Computed values

Calculations on c-BN(110) deposited on tetragonal CuBSe₂(101) with r²SCAN+rVV10 with HSE06 band edges yield a band offset VBM(BN) − VBM(CuBSe₂) of -2.94 eV and a band offset CBM(BN) − CBM(CuBSe₂) of 0.507 eV.